Simulation summary

With HSE06, we obtain for Zr4NbC2N3 in R3m a density of states within about 0.4 eV of the Fermi energy of 0.204 states/eV per atom.
With HSE06, we obtain for copper incorporated on the nickel sublattice (next to 1 Pd and 6 Te) in Ni2PdCoTe6 in R3, no. 146 (substituted fraction x = 1/6) a density of states within about 0.4 eV of the Fermi energy of 0.419 states/eV per atom.
Calculations on a neutral Sc vacancy in ScZrSi in P4/nmm (24-atom cell) with HSE06 yield a density of states within about 0.4 eV of the Fermi energy of 0.548 states/eV per atom.
With N12, we obtain for Al5CuRh4 in P4/mmm, no. 123 a density of states within about 0.4 eV of the Fermi energy of 0.270 states/eV per atom.
Calculations on ScLa3O in R-3m, no. 166 with LDA yield a density of states within about 0.4 eV of the Fermi energy of 0.971 states/eV per atom.
Calculations on a neutral tin monovacancy (next to 1 Ag and 6 Au) in Sn2In6Ag3Au5 in Pmm2, no. 25 (32-atom supercell) with HSE06 (remark: doubtful) yield a density of states within about 0.4 eV of the Fermi energy of 0.319 states/eV per atom.
Calculations on S substituting for O in Sc3GaO in Pm-3m (1 in 7) with HSE06 yield a density of states within about 0.4 eV of the Fermi energy of 0.525 states/eV per atom.
Calculations on iridium incorporated on the platinum sublattice (site 1 of 4) in AgPt9V2 in P4/mmm, no. 123 (substituted fraction x = 1/18) with PBEsol yield a density of states within about 0.4 eV of the Fermi energy of 1.009 states/eV per atom, a spin polarisation of the electronic states near the Fermi level of 22.44 % and a largest local spin magnetic moment μ_spin of 0.515 Bohr magnetons.
Calculations on GaCo5C2 in Immm, no. 71 with r2SCAN (remark: not the ground state; doubtful: it relaxed to a cell whose proportions differ from the given one's by over 8%) yield a density of states within about 0.4 eV of the Fermi energy of 0.610 states/eV per atom, a spin polarisation of the electronic states near the Fermi level of -26.05 % and a largest local spin magnetic moment μ_spin of 1.770 Bohr magnetons.
Calculations on GaSn12Ge17C6 in Cm, no. 8 with PBEsol yield a density of states within about 0.4 eV of the Fermi energy of 0.107 states/eV per atom.
With PBEsol, we obtain for a neutral palladium monovacancy (13-fold site) in Pd6Y2B in P4/mmm, no. 123 (36-atom supercell) a density of states within about 0.4 eV of the Fermi energy of 0.353 states/eV per atom.
Calculations on CrPt6Sb in P4/mmm with HSE06 yield a density of states within about 0.4 eV of the Fermi energy of 0.384 states/eV per atom, a spin polarisation of the electronic states near the Fermi level of -2.48 % and a largest local spin magnetic moment μ_spin of 3.495 Bohr magnetons.
Calculations on Hf2AuN in P63/mmc with r2SCAN yield a density of states within about 0.4 eV of the Fermi energy of 0.420 states/eV per atom.
With SOGGA11, we obtain for Zr4CoNi in Cmme a density of states within about 0.4 eV of the Fermi energy of 1.203 states/eV per atom.
With BEEF-vdW, we obtain for Ga2Cd3La2 in C2/m, no. 12 a density of states within about 0.4 eV of the Fermi energy of 0.663 states/eV per atom.
Calculations on neutral antisite aluminum on the cobalt sublattice (site 3 of 3) in AlCo5MoTa in Amm2, no. 38 (32-atom supercell) with r2SCAN yield a density of states within about 0.4 eV of the Fermi energy of 0.797 states/eV per atom.
Calculations on Hf3Ni2Zn in P4/mmm with PBEsol yield a density of states within about 0.4 eV of the Fermi energy of 0.916 states/eV per atom.
With HISS, we obtain for Sn2TaS4Se2 in P-3m1, no. 164 a density of states within about 0.4 eV of the Fermi energy of 0.183 states/eV per atom.
With SOGGA, we obtain for silver incorporated on the iridium sublattice (8-fold site) in CuIr3Hf4 in I4/mmm, no. 139 (substituted fraction x = 1/12) a density of states within about 0.4 eV of the Fermi energy of 0.631 states/eV per atom.
Calculations on Cd substituting for Ga in FeCo2Ga in Fm-3m (1 in 8) with PBEsol yield a density of states within about 0.4 eV of the Fermi energy of 0.495 states/eV per atom, a spin polarisation of the electronic states near the Fermi level of -6.43 %, a total magnetic moment per cell of 39.44 Bohr magnetons and a largest local spin magnetic moment μ_spin of 2.776 Bohr magnetons.
Calculations on vanadium incorporated on the cobalt sublattice in CoTi in Pm-3m, no. 221 (substituted fraction x = 1/16) with PBEsol yield a density of states within about 0.4 eV of the Fermi energy of 1.077 states/eV per atom, a spin polarisation of the electronic states near the Fermi level of 12.73 % and a largest local spin magnetic moment μ_spin of 0.815 Bohr magnetons.
Calculations on a neutral barium monovacancy in trigonal BaSi2 (27-atom supercell) with AM05 yield a density of states within about 0.4 eV of the Fermi energy of 0.393 states/eV per atom.
Calculations on gold incorporated on the rhodium sublattice (site 1 of 3) in Rh2MoZr3 in P-3m1, no. 164 (substituted fraction x = 1/12) with r2SCAN yield a density of states within about 0.4 eV of the Fermi energy of 0.559 states/eV per atom.
With r²SCAN+rVV10+SOC, we obtain for a neutral Pt interstitial in La3Pt2NiZn3 in P-62m (27-atom cell) a density of states within about 0.4 eV of the Fermi energy of 0.585 states/eV per atom.
With r2SCAN, we obtain for Rh substituting for Ir in MgIrZn2 in I4/mmm (1 in 9) a density of states within about 0.4 eV of the Fermi energy of 0.332 states/eV per atom.
Calculations on RhFe3Ti4 in P4/mmm, no. 123 with r2SCAN (remark: doubtful) yield a density of states within about 0.4 eV of the Fermi energy of 0.572 states/eV per atom, a spin polarisation of the electronic states near the Fermi level of 16.54 % and a largest local spin magnetic moment μ_spin of 1.467 Bohr magnetons.
With PBEsol, we obtain for a neutral Ru vacancy in LaRu2Zn2C in P4/mmm (24-atom cell) a density of states within about 0.4 eV of the Fermi energy of 0.500 states/eV per atom.
Calculations on neutral interstitial tin in Sn3Pt4MgCa2 in P-4m2, no. 115 (30-atom supercell) with HSE06 yield a density of states within about 0.4 eV of the Fermi energy of 0.347 states/eV per atom.
Calculations on neutral antisite niobium on the silicon sublattice (site 1 of 3) in Ti2NbSi3C6 in P3m1, no. 156 (48-atom supercell) with PBEsol yield a density of states within about 0.4 eV of the Fermi energy of 0.286 states/eV per atom.
Calculations on Pb substituting for Zr in 1T-ZrTe2 in P-3m1 (5.56% Pb) with r²SCAN+rVV10 yield a density of states within about 0.4 eV of the Fermi energy of 0.269 states/eV per atom.
Calculations on W substituting for Nb in Zr3NbCu2 in P4/mmm (1 in 4) with optB88-vdW yield a density of states within about 0.4 eV of the Fermi energy of 1.130 states/eV per atom.
Calculations on neutral antisite silicon on the nickel sublattice (13-fold site) in Ni2Si in Pmmn, no. 59 (36-atom supercell) with HSE06 yield a density of states within about 0.4 eV of the Fermi energy of 0.220 states/eV per atom.